Within r2SCAN ΔSCF on r2SCAN+rVV10 geometries, a Ge atom (in GeH; bonded to H, and to 3 Pd of the surface) of reacted GeH4 (split into GeH (on Pd) and 3 × H (on Pd)) on Pd(111) (clean surface) (coverage 0.95 per nm²) (remark: not checked against measurements; a 3p hole stands in for the 3d one; other products may be lower) is found to have an E_B(Ge 3d5/2) + Φ(adsorbate-free surface) − E_B(Ge 3d5/2 of Ge bonded to 4 H in gas-phase GeH4) of -2.42 eV, a Ge 3d5/2 binding-energy shift excluding final-state relaxation, with the pre-adsorption surface work function added (reference: Ge bonded to 4 H in gas-phase GeH4) of 1.48 eV and a final-state (FS) term of the Ge 3d5/2 CLS (ref. Ge bound to 4 H in GeH4 gas, adsorbate-free surface WF added) of -3.90 eV.